Calculated properties

* CdZnSb2 (P2_1/c): strained cells' stresses (r2SCAN) longitudinal modulus, as AMSET was given it 86 GPa
* Ag2GaAlTe4 (I-4), temperature: 600, bands: hse06, carriers: electrons, doping: 19: strained cells' stresses (r2SCAN) longitudinal modulus, as AMSET was given it 70 GPa
* KInSb4 (Fdd2), temperature: 300, bands: hse06, carriers: electrons, doping: 19: strained cells' stresses (r2SCAN) longitudinal modulus, as AMSET was given it 44 GPa
* BiThNSe2 (P4/nmm), temperature: 600, bands: hse06, carriers: holes, doping: 19: strained cells' stresses (r2SCAN+rVV10) longitudinal modulus, as AMSET was given it 97 GPa